Simulation summary

Task: estimate the r²SCAN+rVV10 with HSE06 band edges result for a substitutional Sn impurity at the Al site in ordered AlSb0.5As0.5 (#115) (ordered structure, atoms exchanged with the bulk elements) (remark: not checked against measurements).
Answer: formation energy with Fermi level in mid gap 0.88 eV and most stable charge with Fermi level in mid gap 1 e

Q: What does r²SCAN on HSE06 geometries give for a complex of a substitutional Si impurity at the Ga site and a substitutional Te impurity at the P site in gallium(III) phosphide (charge +1, spin 1/2, about C3v symmetry, nucleus: Ga with 4 P at 2.36 to 2.37 Å, 7.74 Å from the atom with the most spin, mean of 6 alike) (remark: this charge is never the stable one)?
A: The net spin on the atom (in its Voronoi cell) is 0.003 electrons.

Task: estimate the RPBE//r²SCAN+rVV10 result for the etch step *Ru + *Cl → RuCl(g) (the Ru is an adatom, and takes Cl from the terrace) on (110) surface of RuAl with 1.0 terrace Cl per nm² (surface unit cell of 1.00 nm²) (remark: not checked against measurements; its electronic state is in doubt; r2SCAN+rVV10's magnetism here may be an artefact).
Answer: activation barrier 0.28 eV and reverse barrier (from the adsorbed products) 0.81 eV

Q: What does HISS give for a substitutional As impurity at the O site in bixbyite indium sesquioxide (#206) (net magnetization 0 μB (q = +5), 1 μB (q = +4), metastable geometry for q = +5) (remark: it has rearranged away from the named sites; one charge is never the lowest (negative U); an unsure charge correction; one vibration describes it poorly; from an extrapolated curve; such barriers missed their lab check, and real ones can be far lower)?
A: The classical capture barrier from the configuration-coordinate curves (electron capture at charge +5) is 0.53 eV and the Marcus capture barrier (electron capture at charge +5) is 0.11 eV.

Q: What does r2SCAN give for the 9 O atoms (those within 4 Å of the defect) at an O vacancy holding one H (charge +1; as H on metal; the missing O was bonded to 3 In and 1 Ga; nearest metals Ga at 1.7 Å, In at 2.4 Å, In at 2.4 Å, In at 2.8 Å and Zn at 3.5 Å) in amorphous phase of In-Ga-Zn-O with 5:1:6 cation stoichiometry (remark: not checked against measurements; a learned potential made the glass; without the cell's charged background, about 0.2 eV higher per unit of positive charge)?
A: The mean initial-state O 1s binding-energy shift (relative to the same atoms without the defect) is 0.16 eV.

Q: What does LAK on r²SCAN geometries give for an In atom (neighbours O at 2.14, 2.15, 2.20 and 2.22 Å; H at 2.42 Å; nearest metal Ga at 3.02 Å; 2.26 Å from the defect) with the most spin in its sphere at an O vacancy holding one H (charge 0; as H on metal; the missing O was bonded to 1 In and 3 Ga; nearest metals Ga at 1.4 Å, Ga at 2.2 Å, In at 2.3 Å, Ga at 2.7 Å and Ga at 3.3 Å) in amorphous indium gallium oxide with an atomic In:Ga ratio of 1:2 (remark: a learned potential made the glass; it may ionize in a larger cell; this form is never the stable one in HSE06)?
A: The net s spin on the atom (in its PAW sphere) is 0.183 electrons, the net p spin on the atom (in its PAW sphere) is 0.074 electrons and the net d spin on the atom (in its PAW sphere) is 0.003 electrons.

Task: estimate the HSE06+D3(BJ) result for interstitial O near the interface of amorphous Al2O3 on monolayer MoS2 (0.4 Å into the monolayer MoS2 from interface 1, bonded to 1 S at charge 0, bonded to 2 Al + 1 H at charge -2) (remark: one site in one model; a metastable level; the defect moves or rebonds away from this site; its depth differs with its charge; this method missed its lab check).
Answer: transition level above valence band of monolayer MoS2 (-1/-2) 1.37 eV, transition level below conduction band of monolayer MoS2 (-1/-2) 0.75 eV, transition level above valence band of amorphous Al2O3 (-1/-2) 1.90 eV and transition level below conduction band of amorphous Al2O3 (-1/-2) 3.53 eV

Q: What does TASK give for an O vacancy with added N near the interface of amorphous SiO2 on amorphous InGaZnO4 (model 2) (0.5 Å into the amorphous InGaZnO4 from interface 1) (remark: one site in one model; shallow levels aren't counted; the passivant doesn't stay bonded at the defect; includes a wider rearrangement of the stack; a more oxidized form may be more stable; a charge that is stable in HSE06 wasn't tried in r2SCAN)?
A: The stable charge with the Fermi level at the VBM of amorphous InGaZnO4 is 5 e.